NiCoSc10 [P-1]; SevenNet-0 (machine-learned potential); V/N: 21.6 Å³ per atom
Hf5MgN6 [C2/m]; DFT-PBEsol; V/N: 11.1 Å³ per atom
Nb5W4Mo [P4/mmm], (101) surface, 9.4 Å film; DFT-HSE06 (remark: doubtful: it includes the strain energy of another functional's geometry); surface energy σ: 3.47 J m-2
In3CuAu2Y2Ca [Amm2]; DFT-PBEsol; theoretical band gap Eg: 0.00 eV
Mo3V [Fm-3m], (1 1 0) surface plane, 6.5 Å film; DFT-r2SCAN; mean nearest-neighbour (NN) spacing: 2.632 Å; distance between the top and bottom atomic planes of the slab: 4.285 Å; minimum distance between any two atoms: 2.616 Å
BeZn4S3Te2 [R3m]; EV93; CBM effective mass: 0.22 m0
Ta2TiSi2C5 [P3m1], Ge substituting for C (next to 4 Si), 1 in 15; DFT-HSE06; DOS within ~0.4 eV of EF: 0.196 states/eV per atom
CdZn3S3Se [Amm2], neutral Li interstitial, 32-atom cell, from the pure elements; r2SCAN+D3(BJ); defect formation enthalpy ΔHf: 0.56 eV